DFT results

At the r²SCANh level, Mn2PdF6 [Cm, no. 8] shows a calculated E_gap of 2.25 eV.
According to HSEsol, AgSi2As3 [Cmc21, no. 36] has a net magnetic moment μ of 0.00 μB/atom.
At the phonons at Γ and the response to a field (r²SCAN) level, HgZn2Sb3 [P21/c, no. 14] shows a low-frequency dielectric constant used as input to AMSET of 30.2 and an effective polar optical phonon energy of 10 meV.
According to Boltzmann equation in PET-MAD, on a structure that the potential relaxed and DFT didn't, Au3GaO6 [C2/m] (temperature: 300) has a mean lattice thermal conductivity κ_L at 300 K (BTE, machine learning potential) of 14.74 W/(m·K), a maximum directional lattice thermal conductivity κ_lat at T = 300 K (BTE with MLIP force constants) of 22.18 W/(m·K), a κ_L along the lowest-κ direction at 300 K (MLIP, BTE) of 5.30 W/(m·K), a lattice thermal conductivity anisotropy ratio κ_max/κ_min at 300 K (BTE, machine-learned potential) of 4.18, an isotopically pure mean κ_L at 300 K (MLIP, BTE) of 14.76 W/(m·K) and an avg. phonon linewidth/frequency (300 K, BTE, ML potential) of 1.29 %.